tetragonal YCoAl5 (P4/mmm, #123) was studied in MACE-MPA-0 (machine-learned potential), where its G_VRH equals 77.95 GPa, its Young's modulus (Voigt–Reuss–Hill average) equals 187.6 GPa, its elastic modulus C11 equals 204.3 GPa, its elastic modulus C12 equals 49.31 GPa, its elastic modulus C13 equals 59.35 GPa and its elastic modulus C33 equals 203.2 GPa.
Within GGA-PBEsol, monoclinic Sr2In2O5 (C2/m, #12) is found to have a G_VRH of 48.96 GPa, a Young's modulus (Voigt–Reuss–Hill average) of 129.5 GPa, a Poisson's ratio νH in the Hill approximation of 0.323, a speed of sound (longitudinal, polycrystalline) of 5.537 km s⁻¹ and a transverse sound velocity vt of the polycrystalline aggregate of 2.834 km s⁻¹.
tetragonal MgZn2S2Se (I-4m2, #119) was studied in PET-MAD-S 1.6 (machine-learned potential), where its G_VRH equals 27.82 GPa, its Young's modulus (Voigt–Reuss–Hill average) equals 73.03 GPa, its elastic modulus C11 equals 111.3 GPa, its elastic modulus C12 equals 29.94 GPa, its elastic modulus C13 equals 53.55 GPa and its elastic modulus C33 equals 87.45 GPa.
LaYAuGe (Amm2) was studied in PET-MAD-S 1.6 (machine-learned potential), where its G_VRH equals 25.02 GPa, its Young's modulus (Voigt–Reuss–Hill average) equals 66.68 GPa, its Poisson's ratio νH in the Hill approximation equals 0.332, its speed of sound (longitudinal, polycrystalline) equals 3.541 km s⁻¹, its transverse sound velocity vt of the polycrystalline aggregate equals 1.774 km s⁻¹ and its Debye temperature from elastic constants equals 200.1 K.
hexagonal WV4C5 (P-6m2, #187) was studied in MACE-MPA-0 (machine-learned potential), where its G_VRH equals 145.1 GPa, its Young's modulus (Voigt–Reuss–Hill average) equals 382.4 GPa, its elastic modulus C11 equals 551.6 GPa, its elastic modulus C12 equals 221.3 GPa, its elastic modulus C13 equals 220.0 GPa and its elastic modulus C33 equals 758.6 GPa.
Within MACE-MPA-0 (machine-learned potential), monoclinic Rb2K2AuICl2 (P2/m, #10) is found to have a G_VRH of 6.58 GPa, a Young's modulus (Voigt–Reuss–Hill average) of 17.02 GPa, a highest zone-center phonon frequency of the computed cell of 129.0 cm^-1, a mixing energy relative to Rb4AuICl2 and K4AuICl2 in the P2/m structure of 7.912 meV per atom, a Poisson's ratio νH in the Hill approximation of 0.293 and a speed of sound (longitudinal, polycrystalline) of 2.586 km s⁻¹.
trigonal CaOsRuO6 (P312, #149) was studied in GGA-PBEsol (remark: doubtful), where its G_VRH equals 42.77 GPa, its Young's modulus (Voigt–Reuss–Hill average) equals 112.8 GPa, its elastic modulus C11 equals 220.7 GPa, its elastic modulus C12 equals 127.2 GPa, its elastic modulus C13 equals 68.23 GPa and its elastic modulus C33 equals 95.55 GPa.
Within PET-MAD-S 1.6 (machine-learned potential), La4Y2SnSiC2 (I4/mmm) is found to have a G_VRH of 45.92 GPa, a Young's modulus (Voigt–Reuss–Hill average) of 113.6 GPa, a highest zone-center phonon frequency of the computed cell of 455.0 cm^-1, a Poisson's ratio νH in the Hill approximation of 0.237, a speed of sound (longitudinal, polycrystalline) of 4.791 km s⁻¹ and a transverse sound velocity vt of the polycrystalline aggregate of 2.812 km s⁻¹.
Within rVV10, trigonal Ti2Sn2PtS10 (P-3m1, #164) is found to have a G_VRH of 24.24 GPa, a Young's modulus (Voigt–Reuss–Hill average) of 60.90 GPa, an elastic modulus C11 of 135.6 GPa, an elastic modulus C12 of 37.46 GPa and an elastic modulus C13 of 16.68 GPa.
Within GGA-PBEsol, tetragonal HfTiSi2O8 (I-4m2, #119) is found to have a G_VRH of 110.1 GPa, a Young's modulus (Voigt–Reuss–Hill average) of 285.0 GPa, a highest zone-center phonon frequency of the computed cell of 1055 cm^-1, a mixing energy relative to HfSiO4 and TiSiO4 in the I41/amd structure of 15.77 meV per atom, a Poisson's ratio νH in the Hill approximation of 0.295 and a speed of sound (longitudinal, polycrystalline) of 8.248 km s⁻¹.
Within MACE-MPA-0 (machine-learned potential), tetragonal PtPdCu6 (P4/mmm, #123) is found to have a G_VRH of 56.68 GPa, a Young's modulus (Voigt–Reuss–Hill average) of 150.7 GPa, an elastic modulus C11 of 186.8 GPa, an elastic modulus C12 of 126.7 GPa, an elastic modulus C13 of 128.0 GPa and an elastic modulus C33 of 185.9 GPa.
Within PET-OMat-S (machine-learned potential), rhombohedral KLi2Sb (R3m, #160) is found to have a G_VRH of 9.47 GPa, a Young's modulus (Voigt–Reuss–Hill average) of 23.77 GPa, an elastic modulus C11 of 52.31 GPa, an elastic modulus C12 of 8.44 GPa, an elastic modulus C13 of 0.56 GPa and an elastic modulus C33 of 29.68 GPa.
Within PET-MAD-S 1.6+D3(BJ) (machine-learned potential), CsRb3TeHI (Imm2) is found to have a G_VRH of 7.14 GPa, a Young's modulus (Voigt–Reuss–Hill average) of 18.00 GPa, a highest zone-center phonon frequency of the computed cell of 680.9 cm^-1, a mixing energy relative to Cs4TeHI and Rb4TeHI in the I4mm structure of 20.71 meV per atom, a Poisson's ratio νH in the Hill approximation of 0.260 and a speed of sound (longitudinal, polycrystalline) of 2.436 km s⁻¹.
monoclinic HgMgZn2SeTe3 (Pm, #6) was studied in GGA-PBEsol, where its G_VRH equals 17.42 GPa, its Young's modulus (Voigt–Reuss–Hill average) equals 46.25 GPa, its highest zone-center phonon frequency of the computed cell equals 284.5 cm^-1, its mixing energy relative to HgZn3SeTe3 and HgMg3SeTe3 in the Amm2 structure equals 16.53 meV per atom, its Poisson's ratio νH in the Hill approximation equals 0.328 and its speed of sound (longitudinal, polycrystalline) equals 3.419 km s⁻¹.
Within PET-MAD-S 1.6 (machine-learned potential), CaAuZn2Sn (I4mm) is found to have a G_VRH of 16.92 GPa, a Young's modulus (Voigt–Reuss–Hill average) of 46.52 GPa, an elastic modulus C11 of 67.68 GPa, an elastic modulus C12 of 51.58 GPa, an elastic modulus C13 of 60.16 GPa and an elastic modulus C33 of 99.39 GPa.
Within MACE-MPA-0 (machine-learned potential), monoclinic Al4Se3S2 (C2/m, #12) is found to have a G_VRH of 34.61 GPa, a Young's modulus (Voigt–Reuss–Hill average) of 84.33 GPa, a Poisson's ratio νH in the Hill approximation of 0.218, a speed of sound (longitudinal, polycrystalline) of 5.031 km s⁻¹, a transverse sound velocity vt of the polycrystalline aggregate of 3.019 km s⁻¹ and a Debye temperature from elastic constants of 367.1 K.
Within PET-OMAD-S (machine-learned potential), orthorhombic CaMg2Te3 (Cmcm, #63) is found to have a G_VRH of 9.57 GPa, a Young's modulus (Voigt–Reuss–Hill average) of 26.27 GPa, a highest zone-center phonon frequency of the computed cell of 242.5 cm^-1, a Poisson's ratio νH in the Hill approximation of 0.372, a speed of sound (longitudinal, polycrystalline) of 3.475 km s⁻¹ and a transverse sound velocity vt of the polycrystalline aggregate of 1.569 km s⁻¹.
Within PET-OMAD-S (machine-learned potential), SnGe2Si2 (R3m) is found to have a G_VRH of 35.23 GPa, a Young's modulus (Voigt–Reuss–Hill average) of 89.36 GPa, an elastic modulus C11 of 115.6 GPa, an elastic modulus C12 of 39.70 GPa, an elastic modulus C13 of 35.06 GPa and an elastic modulus C33 of 127.5 GPa.
Within PET-OMAD-S (machine-learned potential), tetragonal NbSi4C5 (I-4m2, #119) is found to have a G_VRH of 92.03 GPa, a Young's modulus (Voigt–Reuss–Hill average) of 240.3 GPa, an elastic modulus C11 of 409.2 GPa, an elastic modulus C12 of 52.59 GPa, an elastic modulus C13 of 146.2 GPa and an elastic modulus C33 of 348.3 GPa.
tetragonal DyCoSi3 (I4mm, #107) was studied in MACE-MPA-0 (machine-learned potential), where its G_VRH equals 62.20 GPa, its Young's modulus (Voigt–Reuss–Hill average) equals 160.1 GPa, its elastic modulus C11 equals 202.3 GPa, its elastic modulus C12 equals 72.68 GPa, its elastic modulus C13 equals 86.84 GPa and its elastic modulus C33 equals 233.4 GPa.
tetragonal ordered WGe0.5Si1.5 (P4/mmm, #123) was studied in PET-OMAD-S (machine-learned potential), where its G_VRH equals 161.5 GPa, its Young's modulus (Voigt–Reuss–Hill average) equals 385.0 GPa, its elastic modulus C11 equals 433.4 GPa, its elastic modulus C12 equals 65.03 GPa, its elastic modulus C13 equals 98.70 GPa and its elastic modulus C33 equals 492.3 GPa.
Within SevenNet-l3i5 (machine-learned potential), hexagonal La2Ni3Ge (P-6m2, #187) is found to have a G_VRH of 15.82 GPa, a Young's modulus (Voigt–Reuss–Hill average) of 44.89 GPa, an elastic modulus C11 of 129.1 GPa, an elastic modulus C12 of 100.1 GPa, an elastic modulus C13 of 77.14 GPa and an elastic modulus C33 of 93.90 GPa.
Within GGA-PBEsol, tetragonal In2SnSe (I-42d, #122) is found to have a G_VRH of 15.64 GPa, a Young's modulus (Voigt–Reuss–Hill average) of 41.46 GPa, an elastic modulus C11 of 51.05 GPa, an elastic modulus C12 of 34.18 GPa, an elastic modulus C13 of 32.70 GPa and an elastic modulus C33 of 54.83 GPa.
Rb2HI (P4/mmm) was studied in GGA-PBEsol, where its G_VRH equals 6.03 GPa, its Young's modulus (Voigt–Reuss–Hill average) equals 15.35 GPa, its highest zone-center phonon frequency of the computed cell equals 290.5 cm^-1, its Poisson's ratio νH in the Hill approximation equals 0.272, its speed of sound (longitudinal, polycrystalline) equals 2.559 km s⁻¹ and its transverse sound velocity vt of the polycrystalline aggregate equals 1.432 km s⁻¹.